Compound; Symmetry; Theory; Result
Cd₃HgTe₄; Amm2, orthorhombic; r2SCAN+rVV10; heat of formation -0.37 eV atom⁻¹
Co₂SbSn; P6̄m2, hexagonal; r2SCAN; "density 8.63 g/cm³; energy relative to the most stable decomposition products 58 meV per atom; energy of cohesion 3.80 eV atom⁻¹; N(EF) 0.36 per eV per atom"
Mo₄N₁₅Ti₁₂; I4/mmm, tetragonal; r2SCAN; V/N 9.8 Å³/atom
Al₂SeSi; P4̄m2, tetragonal; HSE06; calculated minimum direct energy gap 1.30 eV